First-principles data

Task: estimate the r²SCAN (CP2K, on a learned potential's structure) result for the S-doped Cu Σ3(111) GB (substitution at the open site, vacancy at the compact site, 7-fold cell).
Answer: specific resistance 0.4083 fΩ m²

Task: estimate the PET-MAD (a learned potential) result for a Σ5(310) grain boundary in Cu with C in hole 1 and C in hole 3 and C for its roomy atom, in a 2-fold cell.
Answer: segregation energy per defect -0.908 eV, boundary energy -0.131 J/m² and excess volume 0.877 Å

Q: What does r²SCAN (VASP, on a learned potential's structure, coarse mesh) give for a Σ13(510) grain boundary in W with Cl in hole 1 and Cl in hole 2?
A: The segregation energy per defect is -3.02 eV and the boundary energy is -1.26 J/m².

Q: What does HSE06+SOC give for the Sb-doped a-Ni0.50(Si,Ge)0.50/Si0.5Ge0.5 contact (sample 2, dopant on Ge site 4 in plane 3, next to 4 Si)?
A: The segregation energy from the bulk is -0.834 eV and the shift of the electron barrier is -0.609 eV.

Task: estimate the PET-MAD (a learned potential) result for Si hopping along Si⁰-Si³⁺-O at a Si(001)/SiO2 interface, model A (entry 1: Si-Si 2.39 Å, Si-O-Si 118°).
Answer: formation energy relative to the atom in crystalline Si 3.55 eV and energy change in the hop 0.779 eV

Q: What does the mean of r²SCAN and BEEF-vdW give for oxygen on the (111) face of nickel subjected to +4.85% strain (remark: may be unconverged)?
A: The change in work function at 1/4 ML is 0.84 eV.

Q: What does PET-MAD (a learned potential) give for a Σ9(221) grain boundary in Cu with C in hole 1 and O in hole 2 and C for its roomy atom?
A: The segregation energy per defect is -1.39 eV, the boundary energy is -2.61 J/m² and the excess volume is 1.47 Å.

Q: What does kinetic Monte Carlo on BEEF-vdW (Quantum ESPRESSO) give for the monolayer Pt/Ir(111) surface with oxygen adsorbed from 100 L of O2 at 300 K?
A: The oxygen coverage is 0.00 ML.

Q: What does HSE06+SOC (our DFT code) give for B_Si at the a-Ti0.50Si0.50/Si contact (plane 2, site 2, 4 Si neighbours, sample 10)?
A: The segregation energy from the bulk is -0.72 eV and the shift of the electron barrier is 0.414 eV.

Task: estimate the PET-MAD (a learned potential, grain ang: 18, relaxed ang: 13) result for a Σ3(111) grain boundary in molybdenum with carbon segregated to interstitial site 1, in a 3-fold cell.
Answer: segregation energy per defect -1.57 eV, boundary energy 1.31 J/m² and excess volume 0.267 Å

Q: What does r²SCAN (VASP, relaxed, k points: 4) give for Ga_Si at the a-Ti0.50Si0.50/Si contact (plane 3, site 1, 4 Si neighbours, sample 2)?
A: The segregation energy from the bulk is -1.04 eV, the shift of the electron barrier is 0.263 eV and the volume added by the dopant is 0.143 Å³.

Q: What does PET-MAD (a learned potential) give for C hopping along NH(for O)-Si⁴⁺-O in amorphous SiO2 with an oxygen vacancy (around 63: Si-O-Si 127° and 147°)?
A: The energy change in the hop is 0.327 eV and the migration barrier is 1.44 eV.

Task: estimate the PET-MAD (a learned potential, unrelaxed) result for a-Ti0.50Si0.50/Si contact sample #21 with Si-site Se in the film (site #12, neighbors 6 × Ti, 1 × Si).
Answer: segregation energy from the bulk -1.21 eV

Task: estimate the r²SCAN result for Sb_Ge at the a-Ti0.33(Si,Ge)0.67/Si0.5Ge0.5 contact (plane 2, site 4, 3 Ge + 1 Si neighbours, sample 1).
Answer: volume added by the dopant 7.02 Å³, energy left once the dopant is taken out 0.00015 eV and volume change left once the dopant is taken out, in size 0.11 Å³

Q: What does r²SCAN (our DFT code, on a learned potential's structure) give for the Si-doped Cu Σ5(310) GB (tight-site substitution)?
A: The specific resistance is 0.4272 fΩ m².

Q: What does PET-MAD (a learned potential) give for oxygen adsorbed on a single atomic layer of rhodium on iridium (111)?
A: The O adsorption energy at 1/4 ML is -2.88 eV, the O adsorption energy from 1/4 to 1/2 ML is -2.40 eV, the O adsorption energy from 1/2 to 1 ML is -1.29 eV and the upright O vibration at 1/4 ML is 496 cm⁻¹.